crystal; symmetry; system; measured; functional; remark; conduction band minimum below the vacuum level [eV]
CdInAlS4 (cadmium indium aluminum sulfide); -; ultrathin sheet; -; DFT-PBE; doubtful; 4.3
GeSb2S2Te2; R3m; sheet, 1 layer; -; hybrid DFT (HSE06); -; 4.9
Cd2SeTe(11-20); No. 156; film 8.8 angstroms in thickness; -; DFT-PBEsol; -; 3.9
GeSiO4(110); No. 20; film 10.0 angstroms in thickness; -; DFT-PBEsol; -; 4.3
4H-Ge(0001); -; film thickness: 13.4 Å, termination: H; -; RPBE; -; 3.9
MgZnO2; P3m1; (11-20) surface, 9.9 Å film; -; PBE+D3(BJ); -; 3.7
In3AlGaN2As3(010); No. 8; film 5.8 angstroms in thickness; -; DFT (r2SCAN); -; 4.3
Cd2SSe(11-20); No. 156; film 8.6 angstroms in thickness; -; DFT-PBE; -; 4.3
MgSiO3; C2/m; (100) surface, 5.2 Å film; -; DFT-PBEsol; -; 3.5
Cu2InGaO4 (copper indium gallium oxide); No. 164; (10-10)-oriented surface, film 10.9 angstroms in thickness; -; DFT-PBEsol; -; 4.7
wurtzite AlN; P63mc; (10-10) surface, 13.5 Å film; AlN (wurtzite, P63mc): electron affinity = 1.9 eV (298 K); HSE06@PBE; -; 2.6
CdZnO2; Cm; (010) surface, 8.5 Å film; -; DFT (LDA); -; 5.3
wurtzite SiGe(10-10); No. 186; film thickness: 10.2 Å, termination: H; -; HSE06@PBE; -; 3.3
Mg2Cd2HgTeSe4; C2; (100) surface, 4.8 Å film; -; DFT (r2SCAN); -; 4.3
PdSeS; Pca21; (100) surface, 8.7 Å film; -; hybrid DFT (HSE06); doubtful: the k-points may have missed a band edge, or a crossing of bands; 4.7
Al2NP(11-20); No. 160; film 8.6 angstroms in thickness; -; PBE+D3; -; 4.3
wurtzite BP(10-10); -; film 13.8 angstroms in thickness; -; HSE06@PBE; -; 4.1
SiO2(110); No. 20; film 4.3 angstroms in thickness; SiO2 (amorphous): electron affinity = 0.9 eV (300 K, approximate); DFT (LDA); -; 3.1
AlBN2; P3m1; (11-20) surface, 5.7 Å film; -; PBEsol+D3(BJ); -; 2.8
2H-WTe2; -; ultrathin sheet, 4-layer slab; -; DFT-PBE; -; 3.7
WSeS; No. 12; ultrathin sheet, 1 monolayer; -; PBE+D3(BJ); -; 3.5
Te5Se(100); No. 3; film 11.6 angstroms in thickness; -; PBE+D3; -; 4.6
MgSnSSe(11-20); No. 160; film 3.9 angstroms in thickness; -; DFT-PBE; -; 2.9
SnCd2Te3 (tin cadmium telluride); No. 139; (100)-oriented surface, film 4.4 angstroms in thickness; -; DFT-PBE; -; 4.0